Formula & Space group & Case & Theory & Remark & Highest optical phonon frequency at Γ [cm^-1] \\
\hline
CaCdC2O6 & R-3 & - & PBEsol & without LO-TO splitting & 1406 \\
tetragonal CoPt6Ni & P4/mmm, no. 123 & - & PET-OMat-S (machine-learned potential) & without LO-TO splitting & 194 \\
trigonal SnSi4C5 & P3m1, no. 156 & - & GFN1-xTB (tight binding) & without LO-TO splitting & 876 \\
CoNi2Sn3 & P-3m1 & - & HSE06 & doubtful: it relaxed to a cell whose proportions differ from the given one's by over 8%; without LO-TO splitting & 187 \\
tetragonal ScTi2Fe3 & P4/mmm, no. 123 & - & SevenNet-l3i5 (machine-learned potential) & without LO-TO splitting & 279 \\
orthorhombic Mn3Ni5 & Cmmm, no. 65 & - & MEAM (force field) & doubtful: it relaxed to a cell whose proportions differ from the given one's by over 8%; without LO-TO splitting & 296 \\
orthorhombic Sc2Zr6AsP3 & Amm2, no. 38 & - & PET-OMAD-S (machine-learned potential) & without LO-TO splitting & 328 \\
rhombohedral Al3B2Sb3As2 & R3m, no. 160 & - & PET-MAD-S 1.6 (machine-learned potential) & without LO-TO splitting & 605 \\
rock-salt ZrN & Fm-3m & - & r2SCAN & without LO-TO splitting & 489 \\
monoclinic Ag2HgSnSe3Te & Cm, no. 8 & - & MACE-MPA-0+D3(BJ) (machine-learned potential) & without LO-TO splitting & 203 \\
tetragonal TiRu2Ni & P4/mmm, no. 123 & - & MACE-MPA-0 (machine-learned potential) & without LO-TO splitting & 205 \\
cubic Mg2Ta2O7 & Fd-3m, no. 227 & - & PBEsol & without LO-TO splitting & 944 \\
tetragonal Pd6NiAl & P4/mmm, no. 123 & - & PET-OMat-S (machine-learned potential) & without LO-TO splitting & 227 \\
trigonal Pb3TaSn2O9 & P-3m1, no. 164 & - & MACE-MPA-0 (machine-learned potential) & without LO-TO splitting & 714 \\
monoclinic KrF3 & P21/c, no. 14 & under 1 GPa pressure & HSE06+D3(BJ) & without LO-TO splitting & 614 \\
Mg3HfTi2Pt6 & Cmmm & - & MACE-MPA-0 (machine-learned potential) & doubtful: it relaxed to a cell whose proportions differ from the given one's by over 8%; without LO-TO splitting & 274 \\
Sr4Cr2C & I41/amd & - & SevenNet-l3i5 (machine-learned potential) & not the ground state; without LO-TO splitting & 348 \\
monoclinic Rh3MnAs4 & Pm, no. 6 & - & PBEsol & without LO-TO splitting & 304 \\
tetragonal Sn4PbTe5 & I4/m, no. 87 & - & PET-OMAD-S (machine-learned potential) & without LO-TO splitting & 110 \\
MnRh2Sb & I4/mmm & - & SevenNet-0 (machine-learned potential) & doubtful: it relaxed to a cell whose proportions differ from the given one's by over 8%; without LO-TO splitting & 175 \\
monoclinic CaN6 & P21/m, no. 11 & - & r2SCAN & without LO-TO splitting & 2334 \\
Mg6O5Se & C2/m & - & MACE-MPA-0 (machine-learned potential) & without LO-TO splitting & 538 \\
tetragonal WCuNi6 & P4/mmm, no. 123 & - & PBEsol & without LO-TO splitting & 283 \\
monoclinic C10H4Br2N4S4 & P21/c, no. 14 & under 1 GPa pressure & rVV10 & without LO-TO splitting & 3157 \\
C50H48N6S2 & P-1 & - & rVV10 & without LO-TO splitting & 3176 \\
orthorhombic WTiPt2 & Cmmm, no. 65 & - & SevenNet-l3i5 (machine-learned potential) & without LO-TO splitting & 208 \\
Al2CoSn & P63/mmc & - & SevenNet-l3i5 (machine-learned potential) & without LO-TO splitting & 334 \\
monoclinic In3Y4Fe2 & P2/m, no. 10 & - & MACE-MPA-0 (machine-learned potential) & without LO-TO splitting & 263 \\
tetragonal Sr2RhZnN & P4/mmm, no. 123 & - & PBEsol & without LO-TO splitting & 758 \\
rock salt yttrium monoselenide & Fm-3m, no. 225 & - & r2SCAN & without LO-TO splitting & 206 \\
rhombohedral HgZn4S2Te3 & R3m, no. 160 & - & Stillinger-Weber (force field) & without LO-TO splitting & 412 \\
orthorhombic MgCrMn2B4 & Pmmm, no. 47 & - & PBEsol & without LO-TO splitting & 941 \\